DFT results

OH-functionalized Si(111) surface with one group bonded to each top-layer Si, band of the antisymmetric Si-C stretch of CH3 bonded to Si (mixed with the rock of CH3 bonded to Si; 2 modes per cell) at the reacting site after the step O-H* + SiMe3(NMe2) → O-SiMe3* + HNMe2, cell area 1.2 nm² by r2SCAN+rVV10 (remark: not checked against measurements; an idealized termination; the product may have lower forms) => infrared band strength per cell for out-of-plane polarisation 0.0 km/mol
low-cristobalite SiO2(101) carrying 4.9 single (Q³) SiOH groups per 100 Å², reaction O-H* + POCl3 → O-POCl2* + HCl (first ligand exchange), 1.63 nm² supercell by r2SCAN+rVV10 (remark: not checked against measurements) => E(pre-reaction complex) − E(surface) − E(gas-phase reactant) -0.68 eV, overall reaction energy ΔE (isolated reactants → isolated products) -0.88 eV, E(adsorbed products before desorption) − E(separated reactants) -1.24 eV, desorption energy E_des of the gaseous product 0.36 eV
amorphous GaZnO_x (Ga/Zn = 1/2), Zn atom (bonded to 5 O; 3.35 Å from the defect) at interstitial H (charge -1; as H on metal; nearest metals Zn at 1.6 Å, Zn at 2.0 Å, Zn at 2.4 Å, Ga at 2.5 Å and Ga at 2.9 Å) by r2SCAN meta-GGA (remark: such values missed their lab check; a learned potential made the glass; usually not the lowest form at this charge; includes a lasting rearrangement of the glass) => C_Q(⁶⁷Zn) -10.3 MHz, quadrupole asymmetry parameter η 0.48
clean Si0.5Ge0.5(100)-p(2×2) with buckled dimers, F atom (in BF2; bonded to B; one of 2 alike) of reacted BF3 (split into BF2 (on Ge) and F (on Si)), θ = 0.82 nm⁻² by PBEsol ΔSCF on r2SCAN+rVV10 geometries (remark: not checked against measurements; one random arrangement of the alloy; other products may be lower) => F 1s core-level shift (CLS) from the line of F bound to B in gas-phase BF3 -2.78 eV
clean a-InGaZnO4 slab, surface O atom (bonded to 3 Zn, and to Hf of the adsorbate; 1.6 Å below the adsorbate-free surface's top heavy atom) beside the adsorbed product of the step Hf(NMe2)3* → Hf(NMe2)2* + NMe2* (earlier: Hf(NMe2)4 dissociates at its bond to NMe2), θ = 0.86 nm⁻² by r2SCAN+rVV10 (remark: one small patch, and a learned potential made the glass; the product may have lower forms) => smallest bonded O–Zn distance 1.91 angstrom, maximum O–Zn bond length 2.00 angstrom, distance from surface O to the bonded Hf atom of the adsorbate 2.23 angstrom
adsorbed In atom (In_ad) on free-standing monolayer 1T-ZrS2 by r2SCAN+rVV10 (remark: depends on the cell's size; not checked against measurements) => formation energy for q = 0 with μ_In = E(bulk In) 0.13 eV
orthorhombic Pca2_1 Hf0.5Zr0.5O2 with Al and Ti on 6.25% and 3.12% of the cation sites and compensating V_O on 1.56% of the O sites, unstressed, one Zr15Hf14Al2TiO63 SQS, uniform polarization inversion, polar → tetragonal → reversed polar by DFT-LDA (remark: the same calculation in r2SCAN+rVV10 missed its lab check; the tetragonal structure is distorted; real films switch at far lower fields) => E_c,int from the path's maximum slope, forward direction 9.6 MV/cm, intrinsic coercive field from the maximum slope of the switching path, backward 6.9 MV/cm
NH2/NH-terminated β-Si3N4(0001) (6.0 and 6.0 nm⁻², respectively), reaction N-H* + AlBr3 → N-AlBr2* + HBr (first ligand exchange), 1.50 nm² supercell by r2SCAN+rVV10 (remark: not checked against measurements) => E(pre-reaction complex) − E(surface) − E(gas-phase reactant) -2.38 eV, overall reaction energy ΔE (isolated reactants → isolated products) -0.56 eV, energy of the separated products relative to the separated reactants for the best site identified -0.79 eV, E(adsorbed products before desorption) − E(separated reactants) -1.00 eV, desorption energy E_des of the gaseous product 0.44 eV